DFT results

amorphous In-Ga-O with In:Ga = 2:1, In atom (with a share of the trapped electrons; neighbours O at 2.08, 2.15, 2.27 and 2.33 Å; nearest metal In at 2.83 Å; 1.94 Å from the defect) at an O vacancy (charge 0; the missing O was bonded to 2 In and 1 Ga; nearest metals In at 1.7 Å, In at 1.9 Å, Ga at 2.0 Å, In at 3.6 Å and In at 3.8 Å) | r²SCAN (remark: a learned potential made the glass) | ns(defect) − ns(no defect) within the same atom's sphere 0.11